DFT results

compound, case, theory, remark, result
polar orthorhombic (Pca21) ZrO2 with Si on 6.25% of the cation sites, "clamped to the polar phase's (001) plane at -2% biaxial strain, in its own lowest orientation, one quasi-random Zr30Si2O64 cell", r2SCAN+rVV10, -, ECN(Si) 4.9; average first-shell bond length of Si 1.765 Å; ECN(Zr) 6.6; average first-shell bond length of Zr 2.125 Å; ECN(O) 3.1; average first-shell bond length of O 2.080 Å
"Si-doped t-HfO2 (P42/nmc, 6.25% Si on cation sites)", "clamped to the polar phase's (111) plane at 0% biaxial strain, in its own lowest orientation, one quasi-random Hf30Si2O64 cell", r2SCAN+rVV10, "the tetragonal cell is distorted, and is tetragonal only on average", ECN(Si) 4.0; average first-shell bond length of Si 1.671 Å; ECN(Hf) 6.4; average first-shell bond length of Hf 2.126 Å; ECN(O) 3.0; average first-shell bond length of O 2.069 Å